## gas-phase dissociation AlMe(SH) → AlMe + SH
CCSD(T)//ωB97X-D3(BJ) results
remark: not checked against measurements
bond dissociation energy at 0 K: 2.51 eV